an isolated pair of neutral Ne and Ta atoms, lowest electronic state found, head-on collision, by centre-of-mass energy by scalar-relativistic PBE0 (remark: not checked against measurements; lacks spin-orbit coupling, which matters here) => classical turning point at 1 eV 2.032 angstrom, classical turning point at 3 eV 1.747 angstrom, classical turning point at 10 eV 1.466 angstrom, classical turning point at 30 eV 1.215 angstrom, classical turning point at 100 eV 0.939 angstrom, classical turning point at 300 eV 0.715 angstrom
ALD surface step H₂* + Br* → HBr* + H* on Mo(110) with 6.2 nm⁻² of preadsorbed Br, supercell area of 1.12 nm² by r2SCAN+rVV10//rev-vdW-DF2 (remark: not checked against measurements) => ΔEr (each adsorbed species calculated separately) 1.32 eV
amorphous InGaZnO4 (cooled at 270 K/ps), O atom (bonded to 1 In and 3 Zn; 3.12 Å from the defect) at interstitial H (charge -1; as H on metal; nearest metals Zn at 1.6 Å, In at 2.1 Å, Ga at 2.3 Å, Ga at 2.9 Å and Ga at 3.0 Å) by HSE06 on r2SCAN geometries (remark: such values missed their lab check; a learned potential made the glass; usually not the lowest form at this charge) => ¹⁷O QCC (C_Q) 2.55 MHz
[Ce(C₂H₄NO₂)₂(H₂O)₅]⁺ in aqueous solution, tricapped trigonal prismatic, doublet, ligand bound by 2 amine N and 2 carboxyl O; ligand, in any protonation state: glycinate by B3LYP-D4/C-PCM with 12 explicit outer waters => mean length of the Ce–O bonds to the ligand's carboxyl donors 2.534 angstrom, mean length of the Ce–N bonds to the ligand's amine donors 2.712 angstrom, mean Ce–O(aqua) distance 2.627 angstrom, number of solute–H···OH₂ hydrogen bonds to the outer waters 10, number of hydrogen bonds donated to the solute by outer-shell water molecules 8